Calculated properties

HSE06 run on HfZrO4 [Pc], Sr–C defect pair (Sr_Hf–C_O), polar orthorhombic phase, Hf and Zr in alternate (001) planes, charge -1, spin 1/2, on the O site with 2 Hf and 1 Zr at a mean 2.11 Å, about C1 symmetry, nucleus: Zr with 7 O at 2.05 to 2.30 Å, 3.55 Å from the atom with the most spin (remark: the isotropic part lacks core polarization) finished: anisotropic component (A∥ − A_iso)/2 of the ⁹¹Zr hyperfine tensor = -1.28 MHz
PBEsol on HSE06 geometries run on baddeleyite (ZrO2), Li incorporated on the Zr sublattice, charge -2, spin 1/2, about C1 symmetry, nucleus: Zr with 7 O at 2.05 to 2.25 Å, 2.23 Å from the atom with the most spin (remark: this charge is never the stable one; the isotropic part lacks core polarization) finished: anisotropic component (A∥ − A_iso)/2 of the ⁹¹Zr hyperfine tensor = 0.35 MHz